Computed values

When interstitial B near the interface of SiO2 on Si(001) (model 2) (0.6 Å into the Si from interface 1, bonded to 2 O + 1 Si at charge +1, bonded to 2 O + 1 Si at charge -1) is calculated with TASK (remark: one site in one model; includes a wider rearrangement of the stack; not converged with the cell's size; the same calculation in HSE06 missed its lab check), the ε(+1/0) − E_VBM, Si is 0.11 eV.
When a Si vacancy near the interface of a HfO2/SiO2 stack on Si(001) (7.2 Å into the Si from interface 1, the upper (001) face of Si against SiO2, at a site bonded to 4 Si) is calculated with TASK (remark: one site in one model; the defect moves or rebonds away from this site; the same calculation in HSE06 missed its lab check), the ε(-1/-2) − E_VBM, Si is 0.84 eV.
When a Si vacancy with added 2 H near the interface of Si3N4 on Si(001) (1.2 Å into the Si from interface 1) is calculated with TASK (remark: one site in one model; one charge is only metastable; the same calculation in HSE06 missed its lab check), the ε(-1/-2) − E_VBM, Si is 1.40 eV.